Formula & Symmetry & Theory & Electron DOS effective mass [m0] & Effective conduction band density of states (300 K) [cm^-3] & Energy separation between the two lowest conduction bands [eV] & Hole mass [m0] & Effective hole mass for density of states calculations [m0] & N$_V$ (300 K) [cm^-3] \\
\hline
Rb$_2$KMg$_3$H$_9$ & R$\bar{3}$m, no. 166 & DFT (r2SCAN) & 0.42 & 6.7e+18 & 1.07 & 1.1 & 2.6 & 1.1e+20 \\
K3SiF7 & P4/mbm & DFT (r2SCAN) & 0.55 & 1e+19 & 2.25 & 7.9 & 29 & 3.9e+21 \\